DFT results

PW91 run on InGaAl2N4 (indium gallium aluminum nitride) in Cm, neutral Al-on-Ga antisite defect (AlGa), 32-atom cell, from the pure elements (remark: doubtful: it includes the strain energy of another functional's geometry) finished: E_f = -2.12 eV
SevenNet-0 (machine-learned potential) run on HfO8Si2Ti in I-4m2, neutral Si-site vacancy (VSi) (site 1 of 2), 36-atom cell, from the pure elements finished: E_f = 12.67 eV
r2SCAN+D3(BJ) run on HfS3SeZr in P3m1, neutral O interstitial defect (O_{i}), 24-atom cell, from the pure elements (remark: doubtful) finished: E_f = -1.22 eV
SevenNet-0+D3(BJ) (machine-learned potential) run on Ga2TeSe in P-6m2, neutral Te-on-Se antisite, 32-atom cell, from the pure elements finished: E_f = 0.41 eV